First-principles data

- Si(OH)-Si + OH⁻ reaction in water (Si–Si cleavage, (111)-like corner of the H-capped Si10 cage), reactants plus 3 explicit H2O, etchant conc. 1 M, direct non-adduct route: PBE0-D3(BJ)/SMD//B3LYP-D4 (remark: this method missed its lab check) G_rel of the reactant complex (RC) at 25 °C, with the infinitely separated reactants set to zero -20.9 kJ/mol, Gibbs energy change ΔG at 25 °C on going from the separate reactants to the first transition state (in which Si–O forms, Si–Si breaks and H is transferred) 67.3 kJ/mol, relative free energy of the post-cleavage intermediate carrying a new group on its center (25 °C, sum of isolated reactants set to zero) 12.2 kJ/mol, ΔG of TS2 vs. separated reactants (H transfer, 25 °C) 17.6 kJ/mol, G(product complex) − G(separated reactants) at 25 °C -58.9 kJ/mol
- amorphous InGaZnO4 (cooled at 3 K/ps), O atom (bonded to 1 In, 1 Ga and 2 Zn at 1.98 to 2.23 Å), defect-free, quenched sample 1: HSE06 on r2SCAN geometries (remark: such values missed their lab check; a learned potential made the glass) ¹⁷O C_Q -2.33 MHz